Computed values

- Al2InGaO6 (R3), at 6 GPa: GGA-PBEsol (remark: doubtful) orientationally averaged effective hole mass (harmonic average) 1.779 m_e
- tetragonal CdZn$_4$O$_5$ (I$\bar{4}$m2): r²SCAN orientationally averaged effective hole mass (harmonic average) 0.412 m_e
- rhombohedral PbAl$_2$ZrO$_6$ (R32): GGA-PBEsol orientationally averaged effective hole mass (harmonic average) 1.232 m_e
- monoclinic Pb$_4$ICl$_7$ (Pm): vdW-DF-cx orientationally averaged effective hole mass (harmonic average) 1.991 m_e
- tetragonal CSi$_5$N$_8$ (I$\bar{4}$), -1% uniaxial strain along [001]: LDA (remark: doubtful) orientationally averaged effective hole mass (harmonic average) 1.458 m_e
- trigonal Al$_3$As$_2$Sb (P3m1): GGA-PBEsol orientationally averaged effective hole mass (harmonic average) 0.267 m_e
- LiLaV2O7 (I-4m2), +3% uniaxial strain along [110], other dimensions held: GGA-PBEsol (remark: doubtful: the gap is so narrow that the bands may be inverted) orientationally averaged effective hole mass (harmonic average) 1.448 m_e
- Hf2SnSiO8 (Imm2): GGA-PBE orientationally averaged effective hole mass (harmonic average) 1.979 m_e, total energy with respect to the Cmm2-ordered phase -9.421 meV per atom